We ran r2SCAN+SOC on Pd4Te (space group P-421c) and found that its electronic density of states near the Fermi level (within about 0.2 eV) is 0.404 states/eV per atom. We ran DFT-LDA on a (0 0 1)-oriented surface of AgInSn3 (space group C2/m) (slab thickness = 11.6 Å) and found that its electronic density of states near the Fermi level (within about 0.2 eV) is 0.400 states/eV per atom. We ran r2SCAN meta-GGA on a (1 0 1)-oriented surface of Hf4CuZn (space group P4/mcc) (slab thickness = 3.9 Å) and found that its electronic density of states near the Fermi level (within about 0.2 eV) is 1.242 states/eV per atom. We ran HSE06 hybrid DFT on a (0 0 1)-oriented surface of Y2Pt6Si (space group C2/m) (slab thickness = 11.7 Å) and found that its electronic density of states near the Fermi level (within about 0.2 eV) is 0.316 states/eV per atom.